Simulation summary

Crystal & Space group & System & Theory & Result \\
\hline
YAl3N4 & Cm & H on N's site, an ordered alloy, on the 2a site with 2 Al + 2 Y neighbours at a mean 1.99 Å & DD-RSH-CAM & H–Al nearest-neighbour bond length for charge +2 1.78 angstrom; displacement of H from the lattice site in charge state +2 0.30 angstrom; H–Al nearest-neighbour bond length for charge +1 1.72 angstrom; displacement of H from the lattice site in charge state +1 0.50 angstrom; H–Al nearest-neighbour bond length for charge 0 1.70 angstrom; displacement of H from the lattice site in charge state 0 1.38 angstrom \\
ordered Sc$_{0.125}$Al$_{0.875}$N & Cm & H replacing N (HN), chemically ordered alloy, 4b position with a first shell of 3 Al and 1 Sc at a mean radius of 1.91 Å & HSE & H–Al nearest-neighbour bond length for charge -1 1.73 angstrom; displacement of H from the lattice site in charge state -1 1.31 angstrom; H–Al nearest-neighbour bond length for charge -2 1.76 angstrom; displacement of H from the lattice site in charge state -2 1.31 angstrom \\
zincblende AlAs & - & H replacing As (HAs) & DD-RSH-CAM & H–Al nearest-neighbour bond length for charge +2 1.92 angstrom; displacement of H from the lattice site in charge state +2 0.93 angstrom; H–Al nearest-neighbour bond length for charge 0 1.68 angstrom; displacement of H from the lattice site in charge state 0 1.35 angstrom; H–Al nearest-neighbour bond length for charge -1 1.77 angstrom; displacement of H from the lattice site in charge state -1 1.26 angstrom \\